First-principles data

At the optB88-vdW//r2SCAN+rVV10 level, the reaction EtSH → C2H5S* + H* (by C-H scission; EtSH = ethanethiol) on clean Ru(0001) (in-plane cell area 1.01 nm²) (remark: not checked against measurements) shows a reaction energy (from the separated reactants to the adsorbed products, with the surface annealed) of -1.72 eV.
According to rev-vdW-DF2//r2SCAN+rVV10, the reaction [C4H9S]* + Hf(NEtMe)4 → NEtMe* + [C4H9S]Hf(NEtMe)3 (Hf(NEtMe)4 = tetrakis(ethylmethylamido)hafnium) at a full inhibitor layer of butanethiol (bound by BuSH + OH* → C4H9S* + H2O; 3.3 per nm²) on a-HfO2 with an OH site density of 6.7 sites/nm² (in-plane cell area 1.19 nm²) (remark: not checked against measurements; one patch of a glass that a learned potential made) has a reaction energy (from the separated reactants to the adsorbed products) of -0.32 eV and a reaction energy (from the separated reactants to the separated products) of 0.15 eV.
According to r2SCAN+rVV10//rev-vdW-DF2, CH3N(C)CH2CNCH3* → CH3N(C)CH2CNCH2* + H* on Co(0001) (remark: not checked against measurements; its magnetic state may differ from rev-vdW-DF2's) has a reaction energy (each species adsorbed separately) of 0.73 eV.
According to r2SCAN+rVV10, the reaction HCOOH → CHO2* + H* (by C-H scission) on clean Cu(111) (in-plane cell area 0.88 nm²) (remark: not checked against measurements) has a reaction energy (from the separated reactants to the adsorbed products) of -0.38 eV.
According to rev-vdW-DF2, the reaction Rh(hfac)(CO)* → Rh(hfac)* + CO* on Rh(111) (hfac: hexafluoroacetylacetonate) (remark: this method puts whole depositions too far uphill) has a reaction energy (each species adsorbed separately) of 0.26 eV.
At the rev-vdW-DF2 level, CHCHCHCHC* → CCHCHCHC* + H* on Ir(111) (remark: not checked against measurements) shows a reaction energy (each species adsorbed separately) of -0.17 eV.
At the rev-vdW-DF2 level, the reaction Mo(NH3)F5* → Mo(NH3)F4* + F* on Mo/N-terminated β-Mo2N(001) (remark: this method puts whole depositions too far uphill) shows a reaction energy (each species adsorbed separately) of -1.73 eV.
According to r2SCAN+rVV10//rev-vdW-DF2, the reaction C6H6* → CHCHCHCHCHCH* on Ni(111) (remark: not checked against measurements) has a reaction energy (each species adsorbed separately) of 0.73 eV.